DFT results

[AM05] B20 iron monosilicide, Rh-on-Fe substitution, sublattice concentration 1/32 (remark: doubtful: it includes the strain energy of another functional's geometry): energy of substitution = 1.8 eV
[HSE06] WMoS2Te2, As substituting for S (next to 1 Mo and 2 W) in a sheet, 1 in 12 (remark: doubtful): CBM depth below vacuum = 4.3 eV
[TM] Ti3Ni4Ge2Si2 (space group Immm) (remark: doubtful: it includes the strain energy of another functional's geometry): formation enthalpy = -0.8 eV per atom
[r2SCAN+D3(BJ)] SnPtSe₄ (space group #12), S-on-Se substitution (next to 2 Pt and 1 Sn), sublattice concentration 1/24: a-axis lattice constant = 11.78 Å, cell length b = 3.766 Å, c = 6.494 Å, doped-site bond distance d_avg, averaged over the 3 nearest neighbours = 2.474 Å, relative variation of the volume per atom = -0.441 %
[r2SCAN] Co2Pd7Ni5 (space group P3m1), Au substituting for Ni (site 5 of 5), 6.67% Au: a-axis lattice constant = 2.683 Å, c = 29.75 Å, doped-site bond distance d_avg, averaged over the 12 nearest neighbours = 2.695 Å, relative variation of the volume per atom = 1.262 %
[PET-MAD-S 1.6 (machine-learned potential)] (100)-oriented D023 MgAg₃ surface (space group #139), film thickness 8.1 Å: E_surf = 1.0 J/m2
[LDA] MgZnO2 (space group P3m1), Al substituting for Zn, 1 in 9: calculated max. energy gap near EF = 1.722 eV, calculated energy of the lowest unoccupied state relative to the highest occupied state = 0.000 eV [observed: Mg0.5Zn0.5O (alloy): band gap = 4.5 eV (film)]
[r2SCAN] ZrTiWSi₂ (space group #65): calculated density = 7.913 g/cm^3, avg. NN distance rNN = 2.522 Å, a-axis lattice constant = 9.214 Å, cell length b = 9.466 Å, c = 3.648 Å, Ti–neighbour distance averaged over the 6 closest atoms = 2.634 Å